Computed values

Compound; Space group; System; Functional; Remark; Result; lab value
ordered Mg0.25Cd0.75Se0.25S0.25Te0.5; No. 8; -; LDA; -; mean electron mass 0.09 electron masses; -
IrRh2Pt(11-20); No. 166; t_film = 4.1 Å; PBEsol; -; surface energy 2.9 J/m²; -
Sr3Mg3Ga8; No. 12; -; r2SCAN; -; "lattice constant a 14.52 Å; lattice constant b 10.02 Å; lattice constant c 4.475 Å"; -
Hf2Cu3Ga; No. 69; neutral v_Ga defect, 36-atom supercell, referenced to the pure elements; N12; doubtful: it includes the strain energy of another functional's geometry; defect formation energy 2.5 eV; -
Ca2PtAu(010); No. 38; t_film = 5.8 Å; r2SCAN; -; computed band gap 0.0 eV; -
AgCu4(001); No. 12; t_film = 4.1 Å; MS1; -; work function 4.3 eV; -
H6SeSBr2; No. 160; -; PET-MAD-S 1.6+D3(BJ) (machine-learned potential); doubtful: it relaxed to a cell whose proportions differ from the given one's by over 8%; bulk modulus 15 GPa; -
YAgSe2(001); No. 19; t_film = 6.8 Å; EV93; -; ionization potential 5.9 eV; -
VMo3Ga2C2; No. 156; neutral Va_C defect (next to 6 Mo), 32-atom supercell, referenced to the pure elements; N12; doubtful: it includes the strain energy of another functional's geometry; defect formation energy 0.4 eV; -
Cd3Zn3S4Te2; No. 8; neutral Te_Zn defect (site 1 of 3), 36-atom supercell, referenced to the pure elements; SevenNet-0 (machine-learned potential); -; defect formation energy 1.8 eV; -
Ti2InN; No. 160; -; PET-MAD-S 1.6 (machine-learned potential); -; energy of formation -1.2 eV per atom; -
Ru5Rh(100); No. 12; t_film = 9.4 Å; PBEsol; -; work function 4.7 eV; -
tin dioxide; No. 1; N_O defect (site 6 of 8), doped with 6.25% nitrogen; LDA; -; computed gap between filled and empty levels 0.774 eV; -
HgZn2Se2Te; No. 156; -; MACE-MPA-0 (machine-learned potential); -; energy of formation -0.5 eV per atom; -
Ni4CuIn; F-43m; neutral O interstitial, 24-atom cell; HSE06; "not the ground state; doubtful"; density of states within about 0.4 eV of the Fermi level 0.536 states/eV per atom; -
calcium nitride; No. 12; C_N defect (site 2 of 3), on 1 of 12 sublattice sites; r²SCAN+D3(BJ)-ATM; -; "computed widest gap near the Fermi level 0.895 eV; computed gap between filled and empty levels 0.895 eV"; undoped Ca3N2 (α, anti-bixbyite, Ia-3): band gap = 1.55 eV